Simulation summary

LAK ΔSCF on r2SCAN geometries predicts that a Ga atom (with a share of the trapped electrons; neighbours O at 1.83, 1.87 and 1.93 Å; nearest metal Zn at 2.74 Å; 1.57 Å from the defect) at an O vacancy (charge 0; the missing O was bonded to 1 In, 1 Ga and 2 Zn; nearest metals Ga at 1.6 Å, In at 1.7 Å, Zn at 2.4 Å, Zn at 2.5 Å and Zn at 3.5 Å) in amorphous In-Ga-Zn-O (In:Ga:Zn = 4:1:1) (remark: not checked against measurements; a learned potential made the glass) has an E_B(Ga 2p) − ⟨E_B(Ga 2p, defect-free film)⟩ of -0.42 eV.

PBEsol ΔSCF on r2SCAN geometries gives the point defect Zr(Ga) in hexagonal GaN (charge +1, atom: Ga with 4 N at 1.93 to 1.97 Å, 3.3 Å from the defect) (remark: such values missed their lab check, which had only other elements) a Ga 2p core-level shift (CLS) referenced to the ideal bulk crystal of 0.44 eV.

LAK ΔSCF on r2SCAN geometries predicts that a Ga atom (with a share of the trapped electrons; neighbours O at 1.83, 1.87 and 1.96 Å; nearest metal Ga at 2.48 Å; 2.41 Å from the defect) at an O vacancy holding one H (charge -1; as H on metal; the missing O was bonded to 2 Ga and 1 Zn; nearest metals Ga at 1.9 Å, Zn at 1.9 Å, Ga at 2.4 Å, Zn at 3.2 Å and Ga at 3.3 Å) in amorphous Ga-Zn mixed oxide with a molar Ga-to-Zn ratio of 1:1 (remark: not checked against measurements; a learned potential made the glass; metals trap two of the electrons, and in HSE06 such forms are almost never as stable as charge +1; without the cell's charged background, about 0.2 eV higher per unit of positive charge) has an E_B(Ga 2p) − ⟨E_B(Ga 2p, defect-free film)⟩ of -0.71 eV.

LAK ΔSCF on r2SCAN geometries predicts that a Ga atom (neighbours O at 1.83, 1.90, 1.95 and 2.05 Å; H at 1.70 Å; nearest metal Zn at 2.90 Å; 1.7 Å from the defect) at interstitial H (charge -1; as H on metal; nearest metals Ga at 1.7 Å, Zn at 1.9 Å, Ga at 2.4 Å, Ga at 2.6 Å and Ga at 3.2 Å) in a-InGaZnO₄ (cooling rate 3 K/ps) (remark: not checked against measurements; a learned potential made the glass; usually not the lowest form at this charge; without the cell's charged background, about 0.2 eV higher per unit of positive charge) has an E_B(Ga 2p) − ⟨E_B(Ga 2p, defect-free film)⟩ of -0.22 eV.